O2(ads) on clean W(110), molecular adsorption, coverage 0.88 nm⁻² by rev-vdW-DF2 (remark: at best metastable, as a reacted form is lower in r2SCAN+rVV10) -> shortest bond from adsorbate O to surface W 1.83 Å